First-principles data

amorphous Ga2O3, O atom (bonded to 3 Ga at 1.84 to 1.91 Å), defect-free, quenched sample 7 by HSE06 on r2SCAN geometries (remark: such values missed their lab check; a learned potential made the glass) → ¹⁷O C_Q 5.45 MHz
ordered Hf0.5Zr0.5O2 [Pc], F dopant on an O site complexed with a La dopant on a Hf site, polar orthorhombic phase, Hf and Zr in alternate (001) planes, charge -1, spin 1/2, on the O site with 1 Hf and 2 Zr at a mean 2.11 Å, about C1 symmetry, nucleus: Zr with 7 O at 2.07 to 2.21 Å, 3.31 Å from the atom with the most spin by DD-PBE0 on HSE06 geometries (remark: hardly checked against measurements for such a metal; the orbital term is left out, and may be large; the isotropic part lacks core polarization) → ⁹¹Zr anisotropic hyperfine coupling constant b (A∥ = a + 2b) -3.37 MHz
decomposition Si(CH3)(CHCH2)* → SiCH3* + CH2CH* on θ-CuAl2(101) with Al/Cu termination by rev-vdW-DF2 (remark: this method missed its lab check; the surface itself rearranges) → Ea from the adsorbed reactant 0.63 eV
OH-terminated SiO2(101) (α-cristobalite, single silanols, 4.9 OH nm⁻²), etch step (*O)SiF(CH3)2 + HF(g) + NH3(g) → *OH + NH3(g) + SiF2(CH3)2(g) (HF breaking the last Si-O back bond, with NH3 as the proton's relay), simulation cell of 1.63 nm² by r2SCAN+rVV10 → transition-state ZPVE relative to that of the separated reactants 0.19 eV, ΔE_ZPE (separated reactants → separated products) 0.05 eV